Task: estimate the HSE06+D3(BJ) result for Pt<sub>2</sub>S<sub>2</sub>SeTe [Pm].
Answer: lowest optical phonon at the zone centre (negative if imaginary) 112.1 cm⁻¹

Task: estimate the HSE06 result for InNiPdZn [F-43m].
Answer: lowest optical phonon at the zone centre (negative if imaginary) 120.4 cm⁻¹

Task: estimate the PET-MAD-S 1.6 (machine-learned potential) result for AlGa<sub>2</sub>In<sub>2</sub>Sb<sub>5</sub> [R3m].
Answer: lowest optical phonon at the zone centre (negative if imaginary) 27.49 cm⁻¹

Task: estimate the SevenNet-l3i5 (machine-learned potential) result for Mg2Zn2S3Te [R3m] (+0.75% biaxial strain in the (0001) plane).
Answer: lowest optical phonon at the zone centre (negative if imaginary) 33.42 cm⁻¹

Q: What does PET-OMat-S (machine-learned potential) give for AlIn<sub>2</sub>PSb<sub>2</sub> [P3m1]?
A: The lowest optical phonon at the zone centre (negative if imaginary) is 31.58 cm⁻¹.

Task: estimate the HSEsol result for CaPt3B [P4mm].
Answer: lowest optical phonon at the zone centre (negative if imaginary) 95.75 cm⁻¹

Q: What does PET-MAD-S 1.6 (machine-learned potential) give for Sn<sub>5</sub>Mg [P-62m] (+2.25% uniaxial strain along [0001], other dimensions held)?
A: The lowest optical phonon at the zone centre (negative if imaginary) is -34.86 cm⁻¹.

Q: What does PBEsol give for YFe2Ga2C [P4/mmm] (+3% biaxial strain in the (001) plane, other dimensions held)?
A: The lowest optical phonon at the zone centre (negative if imaginary) is 120.9 cm⁻¹.

Task: estimate the r2SCAN result for Ti2Ni3Al [P4/mmm].
Answer: lowest optical phonon at the zone centre (negative if imaginary) 17.62 cm⁻¹

Task: estimate the HISS+SOC result for PdLaSi [P-6m2].
Answer: lowest optical phonon at the zone centre (negative if imaginary) 105.3 cm⁻¹

Q: What does HSE06+D3(BJ) give for TaVCSe<sub>2</sub> [P3m1] (+0.75% biaxial strain in the (11-20) plane)?
A: The lowest optical phonon at the zone centre (negative if imaginary) is 115.3 cm⁻¹.

Task: estimate the PBEsol result for Sn<sub>5</sub>PbTe<sub>6</sub> [C2/m].
Answer: lowest optical phonon at the zone centre (negative if imaginary) 32.63 cm⁻¹

Task: estimate the HSE06 result for chalcopyrite MgGeAs<sub>2</sub>.
Answer: lowest optical phonon at the zone centre (negative if imaginary) 76.49 cm⁻¹

Task: estimate the r2SCAN+D3(BJ) result for delafossite YCuO2 [R-3m] (+2% uniaxial strain along [11-20]).
Answer: lowest optical phonon at the zone centre (negative if imaginary) 125.5 cm⁻¹, mean electronic relative permittivity 4.639 and long-wavelength refractive index (mean over directions) 2.154

Task: estimate the r2SCAN result for MgAl2O4 [Cmcm] (+1.5% uniaxial strain along [100]).
Answer: lowest optical phonon at the zone centre (negative if imaginary) 111.1 cm⁻¹, mean electronic relative permittivity 3.101 and long-wavelength refractive index (mean over directions) 1.761
When unstrained MgAl2O4 (Fd-3m) is measured, the electronic permittivity is 2.96 (square of refractive index). When unstrained MgAl2O4 (spinel, Fd-3m) is measured, the refractive index is 1.723 (at 589 nm).

Q: What does PBEsol give for BaSiF<sub>6</sub> [Fm-3m] (+1.5% biaxial strain in the (001) plane)?
A: The lowest optical phonon at the zone centre (negative if imaginary) is 26.07 cm⁻¹, the mean electronic relative permittivity is 1.808, the long-wavelength refractive index (mean over directions) is 1.345 and the birefringence (extraordinary less ordinary index) is 0.003.